Computed values

At the GAM level, CaAu2In in #123 shows a lowest zone-center optical phonon frequency (negative if imaginary) of 45.82 1/cm.

At the HSE06 hybrid DFT level, GdSnN in P4/nmm (at 0.5 GPa) shows a lowest zone-center optical phonon frequency (negative if imaginary) of 21.38 1/cm.